1. SnHf3O8 in P2: SevenNet-l3i5 (machine-learned potential) E_form -3.05 eV atom⁻¹
2. LaAlSi in I41md, neutral La-on-Al antisite, 30-atom cell: PBE mean outward relaxation of the nearest neighbours around the defect 0.181 Å, greatest distance moved by any host atom 0.266 Å
3. HfTa₂Si₆ in C222, (001) slab, film 13.3 angstroms in thickness: PBEsol WF 4.25 eV
4. Sn₂SiGeO₈ in Immm: PBEsol E_form -1.95 eV atom⁻¹
5. barium monosilicide (BaSi) in Cmcm, (001) slab, film 8.2 angstroms in thickness: PBEsol computed E_g 0.00 eV
6. LaY₂TaO₇ in Cmcm: r2SCAN cell volume per atom 13.7 Å^3/atom
7. B1 lithium chloride, (110) slab, film 12.6 angstroms in thickness: rSCAN computed E_g 5.82 eV; vs experiment: bulk LiCl (NaCl structure, Fm-3m): band gap = 9.4 eV
8. silver antimony telluride (AgSbTe₂) in R3̄m, (112̄0) slab, film 6.5 angstroms in thickness: revPBE+D3(BJ) surface energy σ 0.83 J m⁻²